DFT results

Within transition-state theory on HSE06-D3(BJ)//r²SCAN+rVV10 with a ωB97M-V cluster correction, the etch step (*O)3Si(CH3) + HF(g) + NH3(g) → (*O)3SiF + CH4(g) + NH3(g) (HF replacing CH3, with NH3 as the proton's relay) on amorphous SiO2 slab with 4.1 Si-bound CH3 groups per nm² of surface (scission of the 1.85 Å bond at the Si with starting bonds Si-O 1.62, 1.64, 1.67 Å and Si-C 1.85 Å, in-plane cell area 1.45 nm²) (remark: r2SCAN+rVV10 missed its lab check on barriers; a lower path may exist; may include the release of crowding strain; one patch of a glass that a learned potential made; one site of one small amorphous model) is found to have a log10 of the rate constant of crossing the barrier in s⁻¹ (from the adsorbed state, 25 °C) of -26.7, a log10 of the rate constant of crossing the barrier in s⁻¹ (from the adsorbed state, 250 °C) of -10.5 and a log10 of the rate constant of crossing the barrier in s⁻¹ (from the adsorbed state, 600 °C) of -1.8.
The reaction AsH3(g) → AsH2* + H* (dissociative adsorption; AsH2 goes to the Si atom and H to the Ge atom) at the two atoms of one dimer (bare Si and bare Ge) on otherwise H-covered Si(001) with a (2×1) reconstruction (2.36 nm² supercell) was studied in transition-state theory on ωB97M-V//r²SCAN+rVV10 with a CCSD(T) cluster correction (remark: r2SCAN+rVV10 missed its lab check on barriers), where its log10 of the rate constant of crossing the barrier in s⁻¹ (from the adsorbed state, 800 °C) equals 9.5 and its log10 of the rate constant of crossing the barrier in s⁻¹ (from the adsorbed state, 1000 °C) equals 10.0.